| formula | system | theory | remark | result |
|---|---|---|---|---|
| amorphous In-Ga oxide (In:Ga = 1:1) | Ga atom (bonded to 5 O; to 4 O without the defect; 3.93 Å from the defect) at an O vacancy holding one H (charge -1; as H on metal; the missing O was bonded to 1 In and 2 Ga; nearest metals Ga at 2.0 Å, Ga at 2.2 Å, In at 2.3 Å, In at 2.8 Å and In at 3.5 Å) | LAK on r²SCAN geometries | such values missed their lab check; a learned potential made the glass; metals trap two of the electrons, and in HSE06 such forms are almost never as stable as charge +1; includes a lasting rearrangement of the glass | quadrupole coupling C_Q of ⁷¹Ga -21.5 MHz |
| a-InGaO (In:Ga = 2:1) | Ga atom (with a share of the trapped electrons; neighbours O at 1.85, 1.88 and 1.90 Å; nearest metal In at 2.62 Å; 2.1 Å from the defect) at an O vacancy holding one H (charge -1; as H on metal; the missing O was bonded to 1 In and 2 Ga; nearest metals In at 1.5 Å, Ga at 2.1 Å, Ga at 2.1 Å, In at 3.2 Å and Ga at 3.4 Å) | r2SCAN | such values missed their lab check; a learned potential made the glass; the structure isn't a minimum in HSE06; it may ionize in a larger cell; metals trap two of the electrons, and in HSE06 such forms are almost never as stable as charge +1 | quadrupole coupling C_Q of ⁷¹Ga -10.7 MHz; field-gradient asymmetry η 0.59 |
| amorphous In-Ga-Zn-O (In:Ga:Zn = 3:1:2) | Ga atom (bonded to 5 O; to 4 O without the defect; 3.25 Å from the defect) at an O vacancy with one H 4.0 Å away (charge -1; as H on metal; the missing O was bonded to 2 In and 2 Zn; the metals nearest to the vacant site are In at 1.3 Å, In at 1.7 Å, In at 2.8 Å, Zn at 3.8 Å and Ga at 3.8 Å) | HSE06 on r²SCAN geometries | such values missed their lab check; a learned potential made the glass; metals trap two of the electrons, and in HSE06 such forms are almost never as stable as charge +1 | quadrupole coupling C_Q of ⁷¹Ga -16.2 MHz |
| a-InGaO (In:Ga = 1:2) | Ga atom (bonded to 5 O; 3.19 Å from the defect) at interstitial H (charge -1; as a hydroxyl; nearest metals Ga at 2.5 Å, Ga at 2.6 Å, In at 2.7 Å, In at 3.2 Å and Ga at 3.2 Å) | HSE06 on r²SCAN geometries | such values missed their lab check; a learned potential made the glass; metals trap two of the electrons, and in HSE06 such forms are almost never as stable as charge +1 | quadrupole coupling C_Q of ⁷¹Ga 14.8 MHz |
| amorphous In-Ga oxide (In:Ga = 1:5) | Ga atom (bonded to 4 O at 1.84 to 1.96 Å), defect-free, quenched sample 6 | r²SCAN with semicore states | such values missed their lab check; a learned potential made the glass | quadrupole coupling C_Q of ⁷¹Ga -30.2 MHz |
| amorphous In-Ga-Zn oxide (In:Ga:Zn = 2:1:2) | Ga atom (bonded to 4 O; 2.98 Å from the defect) at interstitial H (charge -1; as H on metal; nearest metals Zn at 1.7 Å, Zn at 1.8 Å, In at 3.0 Å, Ga at 3.0 Å and In at 3.2 Å) | r2SCAN | such values missed their lab check; a learned potential made the glass; usually not the lowest form at this charge | quadrupole coupling C_Q of ⁷¹Ga 14.7 MHz; field-gradient asymmetry η 0.82 |
| a-GaZnO (Ga:Zn = 1:1) | Ga atom (bonded to 4 O; 3.84 Å from the defect) at interstitial H (charge +1; as a hydroxyl; nearest metals Ga at 2.4 Å, Zn at 2.6 Å, Ga at 3.2 Å, Zn at 3.4 Å and Zn at 3.6 Å) | r2SCAN | such values missed their lab check; a learned potential made the glass; includes a lasting rearrangement of the glass; the sign means little, as η is near 1 | quadrupole coupling C_Q of ⁷¹Ga 5.6 MHz; field-gradient asymmetry η 0.90 |
| amorphous In-Ga-Zn-O (In:Ga:Zn = 2:1:3) | Ga atom (bonded to 5 O; 3.07 Å from the defect) at an O vacancy (charge +2; the missing O was bonded to 3 In and 1 Ga; nearest metals In at 2.2 Å, In at 2.3 Å, In at 2.5 Å, Ga at 2.6 Å and Ga at 3.1 Å) | HSE06 on r²SCAN geometries | such values missed their lab check; a learned potential made the glass | quadrupole coupling C_Q of ⁷¹Ga 6.4 MHz |
| a-GaZnO (Ga:Zn = 1:2) | Ga atom (bonded to 4 O at 1.82 to 1.88 Å), defect-free, melt-quenched sample 6 | r²SCAN with semicore states | such values missed their lab check; a learned potential made the glass | quadrupole coupling C_Q of ⁷¹Ga -8.2 MHz |
| a-GaZnO (Ga:Zn = 2:1) | Ga atom (bonded to 4 O and 1 H; to 4 O without the defect; 1.76 Å from the defect) at an O vacancy with one H 2.8 Å away (charge -1; as H on metal; the missing O was bonded to 2 Ga and 1 Zn; the metals nearest to the vacant site are Ga at 1.5 Å, Ga at 1.5 Å, Zn at 2.6 Å, Ga at 3.5 Å and Zn at 3.5 Å) | HSE06 on r²SCAN geometries | such values missed their lab check; a learned potential made the glass; metals trap two of the electrons | quadrupole coupling C_Q of ⁷¹Ga 17.8 MHz |
| amorphous phase of InGaZnO₄ (3 K/ps quench) | Ga atom (bonded to 4 O; 3.47 Å from the defect) at an O vacancy (charge 0; the missing O was bonded to 1 In, 1 Ga and 1 Zn; nearest metals Ga at 1.6 Å, Zn at 1.6 Å, In at 1.9 Å, Ga at 3.5 Å and Ga at 3.6 Å) | r2SCAN | such values missed their lab check; a learned potential made the glass | quadrupole coupling C_Q of ⁷¹Ga 19.0 MHz; field-gradient asymmetry η 0.20 |
| Ga₂O₃ (amorphous) | Ga atom (bonded to 4 O at 1.82 to 1.89 Å) (the 2nd highest in coupling of 4 such), defect-free, melt-quenched sample 8 | LAK on r²SCAN geometries | such values missed their lab check; a learned potential made the glass; the sign means little, as η is near 1 | quadrupole coupling C_Q of ⁷¹Ga 18.1 MHz |